Calculated properties

1. trigonal Bi2STeCl2 [P3m1]: optB88-vdW mean atomic volume 30.8 Å^3/atom
2. tetragonal MgTl2SnS4 [I-42m]: r2SCAN meta-GGA mean atomic volume 25.7 Å^3/atom